Formula, Method, Remark, log₁₀ of the free-hole density nh in cm⁻³, Acceptor depth [eV], Base-10 logarithm of the compensating charge per cubic centimeter, Chemical potential excess over saturation [eV]
"aluminum-doped 4H-SiC with a doping concentration of 10^20 cm⁻³, grown at 2175 °C, an anion share of 1 and a hydrogen pressure of 10^−3.5 bar", r2SCAN, "hydrogen from H2 or its compound with the anion, whichever gives it the lower chemical potential", 19.40, 0.160, 15.14, -0.661